DFT results

* gaseous TaF3(OH)⁻, singlet, anion of: trifluoro(hydroxo)tantalum: ωB97X-D3(BJ) zero-point energy correction 0.499 eV, lowest vibrational frequency in the harmonic approximation 88 1/cm, highest ν_harm 3944 1/cm